Computed values

Q: What does HSE06 give for Zr11VO24 (space group P1)?
A: The computed band-gap energy is 3.40 eV.

Task: estimate the evGW0 from r2SCAN result for AgMg2AlSe4 (space group I-42m).
Answer: minimum direct band gap (evGW0) 3.70 eV

Task: estimate the r2SCAN result for the lanthanum yttrium oxide LaYO3 (space group P3m1) (temperature: 300).
Answer: largest eigenvalue of κ_lat (r2SCAN, phonon BTE, T = 300 K) 4.58 W/(m·K), mean κ_lat at 300 K with no phonon–isotope scattering (r2SCAN phonon BTE) 4.29 W/(m·K), four-phonon scattering fraction for heat-carrying modes at 300 K from the Boltzmann transport equation with r2SCAN 14.3 %, phonon MFP at 50% of cumulative κL at 300 K from the Boltzmann transport equation with r2SCAN 19.3 nm, r2SCAN-BTE κl ∥ a at 300 K 4.15 W/(m·K) and κL along b at 300 K (r2SCAN, phonon BTE) 4.15 W/(m·K)

Q: What does rev-vdW-DF2 give for Pr4Ge2Cl3 (space group P-3m1)?
A: The atomic volume is 28.2 Å^3/atom.

Task: estimate the Boltzmann equation in the hybrid HSE06 result for NiSO4 (space group Cmcm).
Answer: proportion of κ_lat carried by interband phonon tunnelling at 300 K in HSE06 3.09 % and mode-averaged phonon linewidth normalized by frequency at 300 K with the HSE06 hybrid functional 1.6 %

Q: What does r2SCAN give for Sr3(BO3)As (space group P63/mmc)?
A: The largest eigenvalue of κ_lat (r2SCAN, phonon BTE, T = 300 K) is 2.96 W/(m·K).

Q: What does r2SCAN+rVV10 give for MnSb2Se4 (space group C2/m)?
A: The largest site-resolved magnetic moment is 4.36 Bohr magnetons, the magnetization is 0.00 T and the energy of the lowest non-ferromagnetic order relative to the ferromagnetic state is -13 meV per magnetic atom.

Task: estimate the perturbation theory (r2SCAN) result for the barium bismuth oxide Ba2Bi2O5 (space group P21/c).
Answer: ε∞ (AMSET input) 4.8

Q: What does r2SCAN give for the scandium titanium sulfide ScTi4S8 (space group R-3m) (remark: the magnetic order is undecided)?
A: The net spin moment is 0.01 Bohr magnetons per atom.

Task: estimate the PBEsol result for the strontium zinc antimonide SrZn2Sb2 (space group P-3m1).
Answer: net spin moment 0.00 Bohr magnetons per atom

Task: estimate the r2SCAN result for Zr2CN (space group R-3m).
Answer: atomic volume 12.6 Å^3/atom

Q: What does r2SCAN give for the Mn-Ni compound MnNi5 (space group C2/m)?
A: The atomic volume is 11.0 Å^3/atom.

Task: estimate the HSE06 result for the samarium bismuth titanium oxide Sm2Bi2Ti3O12 (space group I4/mmm) (remark: 4f levels left out).
Answer: computed band-gap energy 3.66 eV

Q: What does r2SCAN+DMFT at 600 K with a fixed double counting, paramagnetic, with an assumed rate for phonons give for the iron nickel antimonide Fe2Ni9Sb (space group P4/mmm)?
A: The electrical resistivity at 600 K from dynamical mean-field theory is 110 uOhm cm and the S (DMFT, 600 K) is 9.7 uV/K.

Q: What does r2SCAN give for the Ag-Cd compound AgCd (space group Pm-3m)?
A: The net spin moment is 0.00 Bohr magnetons per atom.

Task: estimate the r2SCAN with the gap of HSE06, with independent particles result for the strontium cadmium oxide Sr3CdO4 (space group Pm-3m).
Answer: largest principal static electronic refractive index n(0) 2.01 and effective single-oscillator energy 6.6 eV